Simulation summary

When an O atom (neighbours Ga at 1.85 Å (which has 4 O), Zn at 1.86 Å (4 O), In at 2.06 Å (5 O); 2.32 Å from the defect) at an O vacancy (charge +2; the missing O was bonded to 1 In, 2 Ga and 1 Zn; nearest metals In at 2.3 Å, Zn at 2.4 Å, Ga at 2.6 Å, Ga at 2.7 Å and Ga at 3.1 Å) in a-In–Ga–Zn–O with cation ratio In:Ga:Zn = 3:2:1 (broadened by 1 eV, energy scale aligned to the experimental peak of ZnO) is calculated with r2SCAN with a full core hole (remark: not checked against measurements; a learned potential made the glass), the O K-edge absorption cross section at the 1st of 2 peaks is 1.01 Mb and the oxygen K-edge photoabsorption cross section at peak 2 of 2 is 0.40 Mb.
When a shorted BaTiO3 FeCAP (P4mm phase, (001) orientation) with SrO-terminated SrIrO3(001) on both sides (17 cation layers, TiO2-terminated, cubic perovskite SrIrO3 strained to match the film, abrupt interfaces, single domain) is calculated with self-consistent HSE06 on r2SCAN+rVV10 geometries (remark: not checked against measurements; a hybrid is unreliable in the metal), the internal electric field along the film normal (positive along the polarization) is -2.0 MV/cm.
We ran DFT-HSE06 on interstitial palladium (Pd_i) diffusion in cubic scandium sesquioxide (path: the lowest for long-range travel, charge 0) (remark: a rival form or path lies close; not checked against measurements) and found that its lowest principal value of the elastic dipole difference, saddle point minus orientation-averaged ground state (positive = expansive) is -3.6 eV, its intermediate principal value of the saddle-point elastic dipole tensor relative to the orientation-averaged ground state (positive = expansive) is 3.6 eV and its ΔP_max, largest principal elastic dipole of the transition state after subtracting the orientation-averaged ground-state dipole (positive for dilatation of the crystal) is 13.5 eV.
When the reaction Hf* + 4 Cl* + 2 CNCH3(g) → Hf vacancy + HfCl4(CNCH3)2(g) at a top Hf atom (originally bonded to 4 O and 3 Cl) on chlorinated monoclinic HfO2(-111), with 9.2 Cl per nm² (1.31 nm² cell) is calculated with r2SCAN+rVV10 (remark: not checked against measurements; includes the strain of a crowded layer; may include a rearrangement of the surface), the total reaction energy per atom removed is -0.12 eV.